CaCu3PdZn2 in Fmm2 (-1.6% biaxial strain in the (001) plane) was studied in PBEsol, where its V/N equals 14.6 Å^3/atom.
Zn₆TiO₈ in Fm-3m, #225 was studied in TM, where its V/N equals 10.5 Å^3/atom.
Ti₂GaC in R3m, #160 (under uniaxial strain of -1% in the [1-100] direction) was studied in LDA, where its electronic density of states near the Fermi level (within about 0.2 eV) equals 0.337 states/eV per atom and its ⟨vF⟩ equals 4.245 10⁵ m/s.
Within MS-PBEl, K₂TiWN₄ in I-4, #82 is found to have a V/N of 18.1 Å^3/atom.
Within PBEsol, W3Mo4 in Fmm2 (+0.8% uniaxial strain along [001]) is found to have a V/N of 15.6 Å^3/atom.
Within rVV10, C3H5F5NNb in Pna21 is found to have a calculated Eg^dir of 4.501 eV.
Within HSE12, Hf2AuAl in I4/mmm is found to have a calculated bandgap energy of 0.00 eV.
CdZn₂BiSb in P-3m1, #164 (under biaxial strain of -1.5% in the (0001) plane) was studied in N12, where its V/N equals 24.3 Å^3/atom.